Simulation summary

When BaTe2O6 [Cmcm] is calculated with DFT (PBE), the formation energy from the elements is -1.40 eV atom⁻¹. When LaCo2B2 [I4/mmm] is calculated with r2SCAN meta-GGA, the magnetic moment per atom is 0.00 μ_B/atom. When TaIrSn [F-43m] is calculated with LAK, the calculated LAK direct–fundamental gap difference is 0.77 eV. When Na6CeO5 [I4mm] is calculated with r2SCAN+rVV10, the calculated VBM–CBM gap is 2.69 eV. We ran r2SCAN meta-GGA on NaFeS2 [R-3m] and found that its formation energy from the elements is -0.83 eV atom⁻¹. When La3EuO4Se2 [P3m1] is calculated with r2SCAN meta-GGA, the formation energy from the elements is -3.23 eV atom⁻¹. When SrCuMnAsO6 [C2] is calculated with r2SCAN meta-GGA, the formation energy from the elements is -1.80 eV atom⁻¹. We ran r2SCAN+rVV10 on CrO(OH) [Pmn21] and found that its density is 4.57 g/cc, its energy above the convex hull of competing phases is -14 meV atom⁻¹ and its atomisation energy per atom is 4.93 eV atom⁻¹. Experimentally, CrO(OH) (bracewellite, Pnma) has a density of 4.286 g/cm³ (X-ray density).